Calculated properties

compound & space group & system & functional & remark & energy relative to the face-centred cubic (fcc) structure [meV/atom] \\
\hline
4H-Au & P6$_3$/mmc, hexagonal & started as P63/mmc & PET-MAD-S 1.6 (machine-learned potential) & - & 9.42 \\
Ru & - & - & SevenNet-l3i5 (machine-learned potential) & - & -96.93 \\
Ag & Im$\bar{3}$m, cubic & - & WC & doubtful: it includes the strain energy of another functional's geometry & 46.75 \\
Mn & Fm-3m & started as Fmmm & MACE-MPA-0 (machine-learned potential) & - & 0.00 \\